Calculations on CuC2N2S2 (space group C2/m) with HSE06 (remark: doubtful: it includes the strain energy of another functional's geometry) yield a formation energy of 0.28 eV/atom.
Calculations on Ga4As2BiP (space group I-4) with PET-OMAD-S (machine-learned potential) yield a speed of sound (shear waves, polycrystal) of 2.413 km/s and an elastic Debye temperature θ_D of 277.2 K.
With PBEsol+U, we obtain for LuNbAl4 (space group F-43m) a minimum optical phonon frequency ω_min at the Γ point (imaginary modes negative) of 128.8 cm-1.
Calculations on MgHfPt4Zn2 (space group P4/mmm) with r²SCAN+SOC yield a formation energy of -0.82 eV/atom.
With r2SCAN, we obtain for Lu3Sb2S (space group P-3m1) (on the lattice of Sc3Sb2S) a ρλ along the c-axis of 48.27 10⁻¹⁶ Ω m².
Calculations on W2S3Se (space group Imm2) (on the lattice of Sn2S3Se) with PBEsol yield a D(E) averaged from about 0.4 eV below to about 0.4 eV above E_F of 0.583 states/eV per atom.
With PBEsol, we obtain for AgSbS2 (space group Pnma) a lattice parameter a of 6.175 Å, a length of lattice vector b of 3.852 Å, a c lattice constant of 15.25 Å, a density of 5.380 g/cm^3 and a mean distance to the closest neighbouring atom of 2.474 Å. In experiments on AgSbS2 (miargyrite, C2/c), the density is 5.25 g/cm³ (specific gravity of mineral).
With optPBE-vdW, we obtain for Ta4RhAu3 (space group I4/mmm) a formation energy of -0.13 eV/atom.
With r2SCAN, we obtain for Ba2HgO2Cl2 (space group C2/m) a minimum optical phonon frequency ω_min at the Γ point (imaginary modes negative) of 71.40 cm-1, a direction-averaged optical dielectric constant of 3.373 and a n_∞ (orientational average) of 1.837.
Calculations on AgCd2AlTe4 (space group I-42m) ((001)-plane biaxial strain: +1.5%) with DD-RSH-CAM yield a theoretical smallest direct gap of 1.907 eV.
Calculations on Ca2Mg2AsS2Cl (space group Imm2) with r2SCAN yield a density of 2.882 g/cm^3, a mean distance to the closest neighbouring atom of 2.671 Å, a lattice parameter a of 5.479 Å, a length of lattice vector b of 5.689 Å, a c lattice constant of 11.21 Å and an average nearest-neighbor distance at the 6-coordinate S site of 2.799 Å.
With r2SCAN, we obtain for IrRhPt10 (space group I4/mmm) a formation energy of 0.01 eV/atom.
Calculations on Ta4NbMoC3 (space group P3m1) with N12 yield a V/N of 13.3 Å³ per atom.
With HSE06, we obtain for LiTaSe2 (space group P-6m2) a theoretical smallest direct gap of 1.938 eV and a directional harmonic mean hole mass ⟨1/m_h*⟩⁻¹ of 0.744 mₑ.
Calculations on ScV3B8 (space group P6/mmm) with PBEsol yield a formation energy of -0.85 eV/atom.
Calculations on HgI2 (space group Cmc21) (at 0.5 GPa) with LDA yield a theoretical smallest direct gap of 2.024 eV. Experiment gives HgI2 (tetragonal (red), P42/nmc) at ambient pressure a band gap of 2.1 eV (single crystal).
Calculations on Ba2SiGe (space group Amm2) with MS2 yield a V/N of 32.1 Å³ per atom.
With r²SCAN+D3(BJ), we obtain for Pd3TeS3Se2 (space group P3m1) a minimum optical phonon frequency ω_min at the Γ point (imaginary modes negative) of 36.44 cm-1.
With r2SCAN, we obtain for Cs2KCuF6 double perovskite ((111)-plane biaxial strain: -1.6%) a theoretical bandgap of 2.15 eV.
With PET-OMAD-S (machine-learned potential), we obtain for LaSc2AlN4 (space group R3m) (remark: without LO-TO splitting) a highest phonon wavenumber at q = 0 (without LO–TO splitting) of 633 cm-1.
With r2SCAN, we obtain for TiNi5Al4 (space group P4/mmm) (on the lattice of ScNi5Al4) a D(E) averaged from about 0.2 eV below to about 0.2 eV above E_F of 0.641 states/eV per atom.
With HSE06, we obtain for ordered Sn0.5Si2Ge0.5C2 (space group Cm) a D(E) averaged from about 0.2 eV below to about 0.2 eV above E_F of 0.071 states/eV per atom.
With PET-OMAD-S (machine-learned potential), we obtain for LaInSi2 (space group P-3m1) ((11-20)-plane biaxial strain: -3%) (remark: without LO-TO splitting) a highest phonon wavenumber at q = 0 (without LO–TO splitting) of 326 cm-1.
Calculations on Na2LiOCl (space group P4/mmm) with HSE12s yield a theoretical smallest direct gap of 4.836 eV.